Simulation summary

hexagonal W2NbCsSe6 [P-62m], temperature: 600, bands: hse06, carriers: electrons, doping: 19 / AMSET without the carriers' screening of phonons (r2SCAN's bands fitted to HSE06's, with spin-orbit coupling) / electron mobility at 600 K (AMSET) 25 cm2/V·s / electron mobility μ_e at 600 K along the second-highest-mobility axis (AMSET) 38 cm2/V·s / relative contribution of polar optical phonons to electron scattering in the pure crystal at 600 K 89 % / inverse electron lifetime due to polar phonons in the impurity-free crystal at 600 K 127.8 per ps / AMSET carrier mobility at an n-type doping level of 10¹⁹ cm⁻³ and T = 600 K 21 cm2/V·s / electron conductivity σ_n at 600 K (10¹⁹ electrons/cm³, AMSET) 34 S/cm
orthorhombic AlNaSb4 [Pnma], temperature: 600, bands: hse06, carriers: electrons, doping: 19 / AMSET without the carriers' screening of phonons (r2SCAN's bands fitted to HSE06's, with spin-orbit coupling) / electron mobility at 600 K (AMSET) 58 cm2/V·s / electron mobility μ_e at 600 K along the second-highest-mobility axis (AMSET) 71 cm2/V·s / relative contribution of polar optical phonons to electron scattering in the pure crystal at 600 K 85 % / inverse electron lifetime due to polar phonons in the impurity-free crystal at 600 K 63.3 per ps / AMSET carrier mobility at an n-type doping level of 10¹⁹ cm⁻³ and T = 600 K 48 cm2/V·s / electron conductivity σ_n at 600 K (10¹⁹ electrons/cm³, AMSET) 77 S/cm
2H-NiBaO3 [P6_3/mmc], temperature: 600, bands: hse06, carriers: electrons, doping: 19 / AMSET without the carriers' screening of phonons (r2SCAN's bands fitted to HSE06's, with spin-orbit coupling) / electron mobility at 600 K (AMSET) 1 cm2/V·s / electron mobility μ_e at 600 K along the second-highest-mobility axis (AMSET) 1 cm2/V·s / relative contribution of polar optical phonons to electron scattering in the pure crystal at 600 K 99 % / inverse electron lifetime due to polar phonons in the impurity-free crystal at 600 K 857.6 per ps / AMSET carrier mobility at an n-type doping level of 10¹⁹ cm⁻³ and T = 600 K 1 cm2/V·s / electron conductivity σ_n at 600 K (10¹⁹ electrons/cm³, AMSET) 1 S/cm
cubic Bi3LaSr3 [P2_13], temperature: 600, bands: hse06, carriers: electrons, doping: 19 / AMSET without the carriers' screening of phonons (r2SCAN's bands fitted to HSE06's, with spin-orbit coupling) / electron mobility at 600 K (AMSET) 3 cm2/V·s / electron mobility μ_e at 600 K along the second-highest-mobility axis (AMSET) 3 cm2/V·s / relative contribution of polar optical phonons to electron scattering in the pure crystal at 600 K 95 % / inverse electron lifetime due to polar phonons in the impurity-free crystal at 600 K 216.3 per ps / AMSET carrier mobility at an n-type doping level of 10¹⁹ cm⁻³ and T = 600 K 3 cm2/V·s / electron conductivity σ_n at 600 K (10¹⁹ electrons/cm³, AMSET) 5 S/cm
hexagonal MgBa3Te2S3 [P6_3/m], temperature: 600, bands: hse06, carriers: electrons, doping: 19 / AMSET without the carriers' screening of phonons (r2SCAN's bands fitted to HSE06's, with spin-orbit coupling) / electron mobility at 600 K (AMSET) 44 cm2/V·s / electron mobility μ_e at 600 K along the second-highest-mobility axis (AMSET) 0.0 cm2/V·s / relative contribution of polar optical phonons to electron scattering in the pure crystal at 600 K 83 % / inverse electron lifetime due to polar phonons in the impurity-free crystal at 600 K 202.1 per ps / AMSET carrier mobility at an n-type doping level of 10¹⁹ cm⁻³ and T = 600 K 40 cm2/V·s / electron conductivity σ_n at 600 K (10¹⁹ electrons/cm³, AMSET) 64 S/cm
tetragonal MgSb2 [I4_122], temperature: 600, bands: hse06, carriers: electrons, doping: 19 / AMSET without the carriers' screening of phonons (r2SCAN's bands fitted to HSE06's, with spin-orbit coupling) / electron mobility at 600 K (AMSET) 128 cm2/V·s / electron mobility μ_e at 600 K along the second-highest-mobility axis (AMSET) 154 cm2/V·s / relative contribution of polar optical phonons to electron scattering in the pure crystal at 600 K 82 % / inverse electron lifetime due to polar phonons in the impurity-free crystal at 600 K 43.0 per ps / AMSET carrier mobility at an n-type doping level of 10¹⁹ cm⁻³ and T = 600 K 104 cm2/V·s / electron conductivity σ_n at 600 K (10¹⁹ electrons/cm³, AMSET) 167 S/cm
tetragonal BeCd4Se5 [I-4] / AMSET without the carriers' screening of phonons (r2SCAN's bands fitted to HSE06's, with spin-orbit coupling) / electron mobility at 600 K (AMSET) 121 cm2/V·s / AMSET power factor at 600 K and optimal electron doping 3.9 μW/(cm K²) / Seebeck coefficient calculated with AMSET at 600 K and an electron concentration of 10¹⁹ cm⁻³ -158 uV/K / peak dimensionless figure of merit for electron carriers at 600 K with an assumed phonon thermal conductivity κ_ph 0.19 / electron mobility μ_e at 600 K along the second-highest-mobility axis (AMSET) 121 cm2/V·s / inverse electron lifetime due to polar phonons in the impurity-free crystal at 600 K 90.5 per ps
BaAc3Co3NiC8 [P41], temperature: 600, bands: hse06, carriers: electrons, doping: 19 / AMSET without the carriers' screening of phonons (r2SCAN's bands fitted to HSE06's, without spin-orbit coupling) / electron mobility at 600 K (AMSET) 19 cm2/V·s / electron mobility μ_e at 600 K along the second-highest-mobility axis (AMSET) 18 cm2/V·s / relative contribution of polar optical phonons to electron scattering in the pure crystal at 600 K 99 % / inverse electron lifetime due to polar phonons in the impurity-free crystal at 600 K 70.2 per ps / AMSET carrier mobility at an n-type doping level of 10¹⁹ cm⁻³ and T = 600 K 18 cm2/V·s / electron conductivity σ_n at 600 K (10¹⁹ electrons/cm³, AMSET) 28 S/cm
trigonal PdCs2C2 [P-3m1], temperature: 600, bands: hse06, carriers: electrons, doping: 19 / AMSET without the carriers' screening of phonons (r2SCAN's bands fitted to HSE06's, with spin-orbit coupling) / electron mobility at 600 K (AMSET) 5 cm2/V·s / electron mobility μ_e at 600 K along the second-highest-mobility axis (AMSET) 2 cm2/V·s / relative contribution of polar optical phonons to electron scattering in the pure crystal at 600 K 97 % / inverse electron lifetime due to polar phonons in the impurity-free crystal at 600 K 582.5 per ps / AMSET carrier mobility at an n-type doping level of 10¹⁹ cm⁻³ and T = 600 K 4 cm2/V·s / electron conductivity σ_n at 600 K (10¹⁹ electrons/cm³, AMSET) 7 S/cm
rhombohedral Mg3As2Te2Se4 [R-3m], temperature: 600, bands: hse06, carriers: electrons, doping: 19 / AMSET without the carriers' screening of phonons (r2SCAN's bands fitted to HSE06's, with spin-orbit coupling) / electron mobility at 600 K (AMSET) 27 cm2/V·s / electron mobility μ_e at 600 K along the second-highest-mobility axis (AMSET) 37 cm2/V·s / relative contribution of polar optical phonons to electron scattering in the pure crystal at 600 K 95 % / inverse electron lifetime due to polar phonons in the impurity-free crystal at 600 K 152.0 per ps / AMSET carrier mobility at an n-type doping level of 10¹⁹ cm⁻³ and T = 600 K 25 cm2/V·s / electron conductivity σ_n at 600 K (10¹⁹ electrons/cm³, AMSET) 40 S/cm
sulvanite-type NbCu3Te4, temperature: 600, bands: hse06, carriers: electrons, doping: 19 / AMSET without the carriers' screening of phonons (r2SCAN's bands fitted to HSE06's, with spin-orbit coupling) / electron mobility at 600 K (AMSET) 49 cm2/V·s / electron mobility μ_e at 600 K along the second-highest-mobility axis (AMSET) 49 cm2/V·s / relative contribution of polar optical phonons to electron scattering in the pure crystal at 600 K 78 % / inverse electron lifetime due to polar phonons in the impurity-free crystal at 600 K 23.2 per ps / AMSET carrier mobility at an n-type doping level of 10¹⁹ cm⁻³ and T = 600 K 29 cm2/V·s / electron conductivity σ_n at 600 K (10¹⁹ electrons/cm³, AMSET) 47 S/cm
Ba2GeP4 [I-42d], temperature: 600, bands: hse06, carriers: electrons, doping: 19 / AMSET without the carriers' screening of phonons (r2SCAN's bands fitted to HSE06's, with spin-orbit coupling) / electron mobility at 600 K (AMSET) 8 cm2/V·s / electron mobility μ_e at 600 K along the second-highest-mobility axis (AMSET) 5 cm2/V·s / relative contribution of polar optical phonons to electron scattering in the pure crystal at 600 K 96 % / inverse electron lifetime due to polar phonons in the impurity-free crystal at 600 K 241.7 per ps / AMSET carrier mobility at an n-type doping level of 10¹⁹ cm⁻³ and T = 600 K 7 cm2/V·s / electron conductivity σ_n at 600 K (10¹⁹ electrons/cm³, AMSET) 12 S/cm
O1-NiO2 / AMSET without the carriers' screening of phonons (r2SCAN's bands fitted to HSE06's, with spin-orbit coupling) / electron mobility at 600 K (AMSET) 55 cm2/V·s / AMSET power factor at 600 K and optimal electron doping 46.1 μW/(cm K²) / Seebeck coefficient calculated with AMSET at 600 K and an electron concentration of 10¹⁹ cm⁻³ -504 uV/K / peak dimensionless figure of merit for electron carriers at 600 K with an assumed phonon thermal conductivity κ_ph 1.55 / electron mobility μ_e at 600 K along the second-highest-mobility axis (AMSET) 65 cm2/V·s / inverse electron lifetime due to polar phonons in the impurity-free crystal at 600 K 27.5 per ps
monoclinic Bi2In2Na2Sb5As [P2_1/m], temperature: 600, bands: hse06, carriers: electrons, doping: 19 / AMSET without the carriers' screening of phonons (r2SCAN's bands fitted to HSE06's, with spin-orbit coupling) / electron mobility at 600 K (AMSET) 41 cm2/V·s / electron mobility μ_e at 600 K along the second-highest-mobility axis (AMSET) 46 cm2/V·s / relative contribution of polar optical phonons to electron scattering in the pure crystal at 600 K 85 % / inverse electron lifetime due to polar phonons in the impurity-free crystal at 600 K 73.9 per ps / AMSET carrier mobility at an n-type doping level of 10¹⁹ cm⁻³ and T = 600 K 37 cm2/V·s / electron conductivity σ_n at 600 K (10¹⁹ electrons/cm³, AMSET) 60 S/cm
Cs2NaSn3Sb3 [P3m1], temperature: 600, bands: hse06, carriers: electrons, doping: 19 / AMSET without the carriers' screening of phonons (r2SCAN's bands fitted to HSE06's, with spin-orbit coupling) / electron mobility at 600 K (AMSET) 66 cm2/V·s / electron mobility μ_e at 600 K along the second-highest-mobility axis (AMSET) 86 cm2/V·s / relative contribution of polar optical phonons to electron scattering in the pure crystal at 600 K 86 % / inverse electron lifetime due to polar phonons in the impurity-free crystal at 600 K 64.9 per ps / AMSET carrier mobility at an n-type doping level of 10¹⁹ cm⁻³ and T = 600 K 55 cm2/V·s / electron conductivity σ_n at 600 K (10¹⁹ electrons/cm³, AMSET) 88 S/cm
tetragonal ThBiNSe2 [P4/nmm], temperature: 600, bands: hse06, carriers: electrons, doping: 19 / AMSET without the carriers' screening of phonons (r2SCAN's bands fitted to HSE06's, with spin-orbit coupling) / electron mobility at 600 K (AMSET) 96 cm2/V·s / electron mobility μ_e at 600 K along the second-highest-mobility axis (AMSET) 144 cm2/V·s / relative contribution of polar optical phonons to electron scattering in the pure crystal at 600 K 93 % / inverse electron lifetime due to polar phonons in the impurity-free crystal at 600 K 120.1 per ps / AMSET carrier mobility at an n-type doping level of 10¹⁹ cm⁻³ and T = 600 K 94 cm2/V·s / electron conductivity σ_n at 600 K (10¹⁹ electrons/cm³, AMSET) 164 S/cm
Ba3SiO [Pnma], temperature: 600, bands: hse06, carriers: electrons, doping: 19 / AMSET without the carriers' screening of phonons (r2SCAN's bands fitted to HSE06's, with spin-orbit coupling) / electron mobility at 600 K (AMSET) 27 cm2/V·s / electron mobility μ_e at 600 K along the second-highest-mobility axis (AMSET) 23 cm2/V·s / relative contribution of polar optical phonons to electron scattering in the pure crystal at 600 K 98 % / inverse electron lifetime due to polar phonons in the impurity-free crystal at 600 K 128.7 per ps / AMSET carrier mobility at an n-type doping level of 10¹⁹ cm⁻³ and T = 600 K 25 cm2/V·s / electron conductivity σ_n at 600 K (10¹⁹ electrons/cm³, AMSET) 39 S/cm
triclinic In3CuSe5 [P1] / AMSET without the carriers' screening of phonons (r2SCAN's bands fitted to HSE06's, with spin-orbit coupling) / electron mobility at 600 K (AMSET) 194 cm2/V·s / AMSET power factor at 600 K and optimal electron doping 5.4 μW/(cm K²) / Seebeck coefficient calculated with AMSET at 600 K and an electron concentration of 10¹⁹ cm⁻³ -153 uV/K / peak dimensionless figure of merit for electron carriers at 600 K with an assumed phonon thermal conductivity κ_ph 0.27 / electron mobility μ_e at 600 K along the second-highest-mobility axis (AMSET) 199 cm2/V·s / inverse electron lifetime due to polar phonons in the impurity-free crystal at 600 K 58.2 per ps
cubic SnHgSr2 [Fm-3m], temperature: 600, bands: hse06, carriers: electrons, doping: 19 / AMSET without the carriers' screening of phonons (r2SCAN's bands fitted to HSE06's, with spin-orbit coupling) / electron mobility at 600 K (AMSET) 689 cm2/V·s / electron mobility μ_e at 600 K along the second-highest-mobility axis (AMSET) 689 cm2/V·s / relative contribution of polar optical phonons to electron scattering in the pure crystal at 600 K 89 % / inverse electron lifetime due to polar phonons in the impurity-free crystal at 600 K 17.2 per ps / AMSET carrier mobility at an n-type doping level of 10¹⁹ cm⁻³ and T = 600 K 609 cm2/V·s / electron conductivity σ_n at 600 K (10¹⁹ electrons/cm³, AMSET) 2386 S/cm
monoclinic Sb2Se3 [C2/m], temperature: 600, bands: hse06, carriers: electrons, doping: 19 / AMSET without the carriers' screening of phonons (r2SCAN's bands fitted to HSE06's, with spin-orbit coupling) / electron mobility at 600 K (AMSET) 68 cm2/V·s / electron mobility μ_e at 600 K along the second-highest-mobility axis (AMSET) 89 cm2/V·s / relative contribution of polar optical phonons to electron scattering in the pure crystal at 600 K 94 % / inverse electron lifetime due to polar phonons in the impurity-free crystal at 600 K 101.0 per ps / AMSET carrier mobility at an n-type doping level of 10¹⁹ cm⁻³ and T = 600 K 63 cm2/V·s / electron conductivity σ_n at 600 K (10¹⁹ electrons/cm³, AMSET) 101 S/cm
cubic TaAg3Te4 [P-43m], temperature: 600, bands: hse06, carriers: electrons, doping: 19 / AMSET without the carriers' screening of phonons (r2SCAN's bands fitted to HSE06's, with spin-orbit coupling) / electron mobility at 600 K (AMSET) 13 cm2/V·s / electron mobility μ_e at 600 K along the second-highest-mobility axis (AMSET) 13 cm2/V·s / relative contribution of polar optical phonons to electron scattering in the pure crystal at 600 K 75 % / inverse electron lifetime due to polar phonons in the impurity-free crystal at 600 K 67.0 per ps / AMSET carrier mobility at an n-type doping level of 10¹⁹ cm⁻³ and T = 600 K 9 cm2/V·s / electron conductivity σ_n at 600 K (10¹⁹ electrons/cm³, AMSET) 14 S/cm
triclinic W2OsTe4 [P1] / AMSET without the carriers' screening of phonons (r2SCAN's bands fitted to HSE06's, with spin-orbit coupling) / electron mobility at 600 K (AMSET) 46 cm2/V·s / AMSET power factor at 600 K and optimal electron doping 22.4 μW/(cm K²) / Seebeck coefficient calculated with AMSET at 600 K and an electron concentration of 10¹⁹ cm⁻³ -432 uV/K / peak dimensionless figure of merit for electron carriers at 600 K with an assumed phonon thermal conductivity κ_ph 1.06 / electron mobility μ_e at 600 K along the second-highest-mobility axis (AMSET) 47 cm2/V·s / inverse electron lifetime due to polar phonons in the impurity-free crystal at 600 K 16.8 per ps
tetragonal Ga2InAg3Se6 [I-4] / AMSET without the carriers' screening of phonons (r2SCAN's bands fitted to HSE06's, with spin-orbit coupling) / electron mobility at 600 K (AMSET) 227 cm2/V·s / AMSET power factor at 600 K and optimal electron doping 5.3 μW/(cm K²) / Seebeck coefficient calculated with AMSET at 600 K and an electron concentration of 10¹⁹ cm⁻³ -142 uV/K / peak dimensionless figure of merit for electron carriers at 600 K with an assumed phonon thermal conductivity κ_ph 0.26 / electron mobility μ_e at 600 K along the second-highest-mobility axis (AMSET) 225 cm2/V·s / inverse electron lifetime due to polar phonons in the impurity-free crystal at 600 K 53.4 per ps